Simulation summary

- ordered In0.6Ga0.4P0.2As0.8 (space group Imm2): PET-OMAD-S (machine-learned potential) lowest Γ-point phonon frequency excluding acoustic modes (imaginary reported as negative) 43.00 1/cm
- BeZn4Se5 (space group I-4m2): PBE lowest Γ-point phonon frequency excluding acoustic modes (imaginary reported as negative) 54.85 1/cm
- Pb4SnS2Te3 (space group R-3m): PBEsol lowest Γ-point phonon frequency excluding acoustic modes (imaginary reported as negative) -33.09 1/cm
- RhIrO4 (space group Cmmm): SevenNet-0 (machine-learned potential) lowest Γ-point phonon frequency excluding acoustic modes (imaginary reported as negative) 137.6 1/cm
- CuInSSe (space group Cc): PBE lowest Γ-point phonon frequency excluding acoustic modes (imaginary reported as negative) 61.11 1/cm
- In2GaSb3 (space group Imm2): PET-OMat-S (machine-learned potential) lowest Γ-point phonon frequency excluding acoustic modes (imaginary reported as negative) 35.54 1/cm
- NbSiC2 (space group R3m): PBEsol lowest Γ-point phonon frequency excluding acoustic modes (imaginary reported as negative) 136.9 1/cm
- ordered ZnS0.4Se0.2Te0.4 (space group Imm2): Stillinger-Weber (force field) lowest Γ-point phonon frequency excluding acoustic modes (imaginary reported as negative) 46.86 1/cm
- MnAuZn2 (space group P4/mmm): PBEsol lowest Γ-point phonon frequency excluding acoustic modes (imaginary reported as negative) 76.29 1/cm
- ordered Ga0.5Al0.5Sb (space group Cm): PET-MAD-S 1.6 (machine-learned potential) lowest Γ-point phonon frequency excluding acoustic modes (imaginary reported as negative) 44.27 1/cm
- CoPtCu5 (space group Cm): PET-OMat-S (machine-learned potential) lowest Γ-point phonon frequency excluding acoustic modes (imaginary reported as negative) 89.45 1/cm
- ordered Ga0.25Al0.75As0.75Sb0.25 (space group Cm): PET-OMAD-S (machine-learned potential) lowest Γ-point phonon frequency excluding acoustic modes (imaginary reported as negative) 54.81 1/cm
- Ti2BC (space group P21/m): PET-OMat-S (machine-learned potential) lowest Γ-point phonon frequency excluding acoustic modes (imaginary reported as negative) 214.1 1/cm
- CoCu4 (space group C2/m): MEAM (force field) lowest Γ-point phonon frequency excluding acoustic modes (imaginary reported as negative) 132.7 1/cm
- ordered CdS0.8Te0.2 (space group R3m): MACE-MPA-0 (machine-learned potential) lowest Γ-point phonon frequency excluding acoustic modes (imaginary reported as negative) 23.43 1/cm
- CoAl6 (space group Immm): PBE lowest Γ-point phonon frequency excluding acoustic modes (imaginary reported as negative) 93.06 1/cm
- Ba2TiNbS6 (space group P-3m1): LDA lowest Γ-point phonon frequency excluding acoustic modes (imaginary reported as negative) -73.94 1/cm
- Mo3InTe3 (space group P63/m): PET-OMAD-S (machine-learned potential) lowest Γ-point phonon frequency excluding acoustic modes (imaginary reported as negative) 36.34 1/cm
- NbWReS6 (space group Cm): MACE-MPA-0+D3(BJ) (machine-learned potential) lowest Γ-point phonon frequency excluding acoustic modes (imaginary reported as negative) 82.13 1/cm
- CoAg2Cu (space group C2/m): SevenNet-0 (machine-learned potential) lowest Γ-point phonon frequency excluding acoustic modes (imaginary reported as negative) 79.04 1/cm
- ordered Mg0.2Cd0.8Se (space group R3m): PBE lowest Γ-point phonon frequency excluding acoustic modes (imaginary reported as negative) 24.06 1/cm
- ScCdInO4 (space group R3m): MACE-MPA-0 (machine-learned potential) lowest Γ-point phonon frequency excluding acoustic modes (imaginary reported as negative) 56.39 1/cm
- Ga3PAsSb (space group Imm2): LDA lowest Γ-point phonon frequency excluding acoustic modes (imaginary reported as negative) 58.75 1/cm
- MgTiO3 (space group C2/m): SevenNet-l3i5+D3(BJ) (machine-learned potential) lowest Γ-point phonon frequency excluding acoustic modes (imaginary reported as negative) 118.0 1/cm